Calculated properties

At the r²SCAN level, the (0 1 0) facet of Hf3RhO [Cmcm] shows an E_surf of 1.54 J m⁻².
According to evGW0, As2SO6 [P21212] has a calculated energy gap of 7.32 eV.
At the Boltzmann equation in r2SCAN, with Sr's mass set to 40.1 level, n = 3 Ruddlesden–Popper Sr4Ti3O10 (temperature: 300, mass of: Sr, mass: 40.1) shows an orientation-averaged phonon thermal conductivity at 300 K from the Boltzmann transport equation using r²SCAN and a modified mass for one element of 4.23 W m⁻¹ K⁻¹, a largest eigenvalue of κ_lat (r2SCAN, phonon BTE, T = 300 K, one element's mass altered) of 5.03 W m⁻¹ K⁻¹, a minimum over directions of the lattice thermal conductivity κl at 300 K from r2SCAN Boltzmann transport with mass substitution on one element of 2.62 W m⁻¹ K⁻¹, a κL,max/κL,min at 300 K (r²SCAN, BTE, mass of one element modified) of 1.92, a mean phonon thermal conductivity of the isotopically pure crystal at 300 K from the Boltzmann transport equation in r2SCAN, with the mass of one element altered of 4.23 W m⁻¹ K⁻¹ and a mean phonon Γ/ω at 300 K (r2SCAN BTE, atomic mass of one species altered) of 4.67 %.
According to DD-r2SCANH with spin-orbit coupling, rutile SnO2 [P42/mnm] has a calculated energy gap of 4.06 eV. When it is measured, the band gap is 3.7 eV (rutile, 0 K).